Calculated properties

| formula | system | theory | remark | removal energy (at the easiest site found, with any ligands taken from the surface) [eV] |
|---|---|---|---|---|
| initially bare Rh(100), after adsorbing 0.9 S per nm² | removal of one surface atom as Rh(g), 1.15 nm² cell | r2SCAN+rVV10 | not checked against measurements; an upper bound; its electronic state is in doubt | 6.75 |
| initially clean (100) surface of cubic TaN after 2.6 N per nm² were each replaced by 3 Cl | removal of one surface atom as TaCl5(g), 0.77 nm^2 surface supercell | RPBE//r2SCAN+rVV10 | not checked against measurements; an upper bound; r2SCAN+rVV10's magnetism here may be an artefact; the starting surface has a lower form | 3.39 |
| initially bare Co(0001), after adsorbing 19.0 Cl per nm² | removal of one surface atom as CoCl3(g), 0.63 nm² cell | r2SCAN+rVV10 | not checked against measurements; a lower structure may exist; a rebuilt layer, which a real surface needn't reach; an upper bound | 2.52 |
| tetragonal SrTiO3(001) with TiO2 termination, initially bare, after uptake of 7.4 HF/nm² | removal of one surface atom as H2O(g), 1.21 nm^2 surface supercell | HSE06//r2SCAN+rVV10 | not checked against measurements; a rebuilt layer, which a real surface needn't reach; an upper bound | 0.67 |
| initially bare (111) surface of Cu2O after replacing 2.4 O per nm² with 2 Cl each | removal of one surface atom as CuCl(g), 1.24 nm^2 surface supercell | r2SCAN+rVV10 | not checked against measurements; a rebuilt layer, which a real surface needn't reach; an upper bound; its electronic state is in doubt | 3.15 |
| I-exchanged Si(110):H (one H per top Si atom) with 0.8 H per nm² converted to I | removal of one surface atom as SiI(g), 1.25 nm^2 surface supercell | rev-vdW-DF2//r2SCAN+rVV10 | not checked against measurements; an upper bound | 5.23 |
| fluorinated monoclinic HfO2(001) with 7.6 bridging F/nm², after adsorption of 7.6 HF/nm² | removal of one surface atom as HfF4(g), 1.05 nm^2 surface supercell | HSE06//r2SCAN+rVV10 | not checked against measurements; a rebuilt layer, which a real surface needn't reach; an upper bound; the starting surface has a lower form | 3.24 |
| clean Ir(100) surface after uptake of 10.2 Cl atoms/nm² | removal of one surface atom as IrCl3(g), 1.18 nm^2 surface supercell | RPBE//r2SCAN+rVV10 | not checked against measurements; an upper bound | 1.67 |
| clean Nb(110) surface after uptake of 9.8 N atoms/nm² | removal of one surface atom as Nb(g), 0.92 nm^2 surface supercell | rev-vdW-DF2//r2SCAN+rVV10 | not checked against measurements; a rebuilt layer, which a real surface needn't reach; an upper bound | 7.87 |
| restructured amorphous SiO2 surface bearing free OH groups following uptake of 2.8 HF per nm² | removal of one surface atom as H2O(g), 1.45 nm^2 surface supercell | RPBE//r2SCAN+rVV10 | not checked against measurements; a rebuilt layer, which a real surface needn't reach; an upper bound; one patch of a glass that a learned potential made | 0.33 |
| clean Al(100) surface after uptake of 9.4 Br atoms/nm² | removal of one surface atom as AlBr3(g), 1.27 nm^2 surface supercell | rev-vdW-DF2//r2SCAN+rVV10 | not checked against measurements; a rebuilt layer, which a real surface needn't reach; an upper bound | 1.02 |
| initially adsorbate-free monoclinic WO3(001) after uptake of 1.8 HF per nm² | removal of one surface atom as H2O(g), 1.08 nm^2 surface supercell | r2SCAN+rVV10 | not checked against measurements; an upper bound | 1.40 |
| 0.7 nm⁻² HCl adsorbed on β-Si3N4(0001) with 6.0 nm⁻² OH and 6.0 nm⁻² NH | removal of one surface atom as NH3(g), 1.50 nm^2 surface supercell | RPBE//r2SCAN+rVV10 | not checked against measurements; an upper bound; the starting surface has a lower form | 3.28 |
| fluorinated bixbyite Y2O3(111) (3.1 bridging F/nm²) after adsorption of 4.1 HF/nm² | removal of one surface atom as YF3(g), 1.94 nm^2 surface supercell | r2SCAN+rVV10 | not checked against measurements; a rebuilt layer, which a real surface needn't reach; an upper bound | 7.25 |
| anatase TiO2(101), fluorinated (5.2 terminal + 5.2 bridging F nm⁻²), with 1.7 O nm⁻² each exchanged for 2 F | removal of one surface atom as TiF4(g), 1.16 nm^2 surface supercell | RPBE//r2SCAN+rVV10 | not checked against measurements; a rebuilt layer, which a real surface needn't reach; an upper bound | 0.03 |
| Br/InP(110) with 5.4 Br atoms nm⁻² adsorbed on the originally clean surface | removal of one surface atom as InBr3(g), 1.47 nm^2 surface supercell | r2SCAN+rVV10 | not checked against measurements; a rebuilt layer, which a real surface needn't reach; an upper bound | 3.22 |
| rearranged form of hydroxylated hexagonal La2O3(0001), with OH, after adsorbing 5.0 HF per nm² | removal of one surface atom as H2O(g), 1.20 nm² cell | r2SCAN+rVV10 | not checked against measurements; a rebuilt layer, which a real surface needn't reach; an upper bound | 1.80 |
| Ge(111), with one H on each top Ge atom, after replacing 7.2 H per nm² by Cl | removal of one surface atom as GeCl2(g), 1.25 nm² cell | rev-vdW-DF2//r2SCAN+rVV10 | not checked against measurements; an upper bound | 2.56 |
| clean Pd(111) surface after uptake of 5.1 F atoms/nm² | removal of one surface atom as PdF2(g), 0.79 nm^2 surface supercell | RPBE//r2SCAN+rVV10 | not checked against measurements; an upper bound; its electronic state is in doubt; r2SCAN+rVV10's magnetism here may be an artefact | 2.29 |
| clean Mo(100) surface after uptake of 10.1 H atoms/nm² | removal of one surface atom as Mo(g), 0.79 nm^2 surface supercell | rev-vdW-DF2//r2SCAN+rVV10 | not checked against measurements; an upper bound; r2SCAN+rVV10's magnetism here may be an artefact | 7.17 |
| 4H-SiC(11-20) with 14.9 HF nm⁻² adsorbed on the initially clean surface | removal of one surface atom as CF4(g), 1.07 nm^2 surface supercell | rev-vdW-DF2//r2SCAN+rVV10 | not checked against measurements; a rebuilt layer, which a real surface needn't reach; an upper bound | 10.45 |
| diamond(111), with one H on each top C atom, after replacing 4.6 H per nm² by Cl | removal of one surface atom as CCl(g), 0.88 nm^2 surface supercell | HSE06//r2SCAN+rVV10 | not checked against measurements; an upper bound | 10.02 |
| clean Ag(111) surface after uptake of 6.9 O atoms/nm² | removal of one surface atom as Ag(g), 0.86 nm^2 surface supercell | RPBE//r2SCAN+rVV10 | not checked against measurements; a rebuilt layer, which a real surface needn't reach; an upper bound | 1.96 |
| GaAs(110) (initially clean) + 0.7 HCl(ads) per nm² | removal of one surface atom as GaCl(g), 1.35 nm^2 surface supercell | RPBE//r2SCAN+rVV10 | not checked against measurements; an upper bound | 1.46 |
| clean Au(111) surface after uptake of 27.5 F atoms/nm² | removal of one surface atom as AuF3(g), 0.87 nm^2 surface supercell | rev-vdW-DF2//r2SCAN+rVV10 | not checked against measurements; a rebuilt layer, which a real surface needn't reach; an upper bound | 2.40 |
| MgO(111) fluorinated to 13.1 bridging F per nm², then loaded with 1.1 adsorbed HF per nm² | removal of one surface atom as MgF2(g), 0.92 nm^2 surface supercell | RPBE//r2SCAN+rVV10 | not checked against measurements; an upper bound | 4.02 |
| GaN(10-10) with one F on each top Ga and one H on each top N, after 2.0 N per nm² are each replaced by 3 F | removal of one surface atom as GaF3(g), 0.99 nm^2 surface supercell | HSE06//r2SCAN+rVV10 | not checked against measurements; a rebuilt layer, which a real surface needn't reach; an upper bound | 1.45 |
| initially bare ZrN(100), after adsorbing 2.4 O per nm² | removal of one surface atom as Zr(g), 0.84 nm² cell | RPBE//r2SCAN+rVV10 | not checked against measurements; a rebuilt layer, which a real surface needn't reach; an upper bound | 7.84 |
| amorphous Si2N2O functionalized with 1.7 NH2, 3.4 OH and 3.4 NH nm⁻², plus 6.8 adsorbed HCl nm⁻² | removal of one surface atom as H2O(g), 1.18 nm^2 surface supercell | rev-vdW-DF2//r2SCAN+rVV10 | not checked against measurements; a rebuilt layer, which a real surface needn't reach; an upper bound; one patch of a glass that a learned potential made; the starting surface has a lower form | 1.51 |
| initially bare HfN(100), after adsorbing 2.5 F per nm² | removal of one surface atom as HfF(g), 0.81 nm² cell | RPBE//r2SCAN+rVV10 | not checked against measurements; an upper bound | 6.60 |
| clean W(110) surface after uptake of 1.2 I atoms/nm² | removal of one surface atom as W(g), 0.85 nm^2 surface supercell | RPBE//r2SCAN+rVV10 | not checked against measurements; an upper bound | 8.97 |
| clean Ta(110) surface after uptake of 1.1 Cl atoms/nm² | removal of one surface atom as Ta(g), 0.92 nm^2 surface supercell | rev-vdW-DF2//r2SCAN+rVV10 | not checked against measurements; an upper bound; r2SCAN+rVV10's magnetism here may be an artefact | 9.47 |